DFT results

| Compound | Case | Functional | Remark | Result |
|---|---|---|---|---|
| gaseous Zn(N(CH3)2)(C2H5) | - | ωB97X-D3(BJ) | - | permanent electric dipole moment (μ) 0.35 D |
| gaseous Re(O)H | name: hydridooxorhenium | ωB97M-V//ωB97X-D3(BJ) | a ground state's spin is unsure | ground-state spin multiplicity (2S + 1) 3 |
| hafnon (hafnium silicate) | point defect B$_{\mathrm{i}}$, chemical potentials referenced to the elemental phases | HSE06 hybrid DFT | a lower state may be missing; not checked against measurements | ΔH$_f$ (E$_F$ = E$_{VBM}$ + E$_g$/2) 2.57 eV; lowest-formation-energy charge state at midgap 3 e; E$_{form}$ at the VBM (q = +3) -8.25 eV; E$_{form}$ at the VBM (q = +1) 0.63 eV; E$_{form}$ at the VBM (q = -1) 11.06 eV; E$_{form}$ at the VBM (q = -2) 16.93 eV |
| the aqueous cleavage of the Ge-Si bond of GeH(SiH3)2-SiH3 (a cluster model of SiGe) by water | 3 further explicit waters, in pure water, direct path with no adduct | ωB97M-V/C-PCM//B3LYP-D4 | this method missed its lab check; the change with temperature is unreliable; ωB97M-V's barriers for Ge and SiGe are far above those from measured etch rates | log10 of the pseudo-first-order Eyring rate constant per bond in s⁻¹ at 80 °C in pure water -20.3; log10 of the pseudo-first-order Eyring rate constant per bond in s⁻¹ at 160 °C in pure water -15.5 |
| [1$\bar{2}$10](20$\bar{2}$1) STGB of hcp Zr | - | RPBE | not checked against measurements | W$_{sep}$ 2.74 J/m2 |
| bare (100)-oriented germanium surface with asymmetric dimers in a primitive (2×2) pattern | Ga atom (in C2H6Ga; bonded to 2 C, and to Ge of the surface) of reacted GaMe3 (split into C2H6Ga (on Ge) and CH3 (on Ge)), adsorbed at a surface density of 0.78 × 10¹⁴ per cm² | r²SCAN+rVV10 | other products may be lower | d(Ga–C) 1.96 Å; length of the Ga-Ge bond to the substrate 2.41 Å; Δz above the uppermost heavy atom of the adsorbate-free surface 1.4 Å |
| gas-phase ion-pair process e⁻ + WF(OH) → WF⁺ + OH⁻ + e⁻ | - | ωB97M-V//ωB97X-D3(BJ) | not checked against measurements; a ground state's spin is unsure | reaction threshold energy from thermochemistry at 0 K 11.86 eV |
| AlCl(ads) on W(110) | slab cell with a surface area of 1.14 nm² | rev-vdW-DF2 | at best metastable in rev-vdW-DF2; a forced packing, past saturation | Φ(θ = 14.1 nm⁻²) 5.71 eV; mean Bader charge per adsorbate at 14.1 per nm² 0.58 e |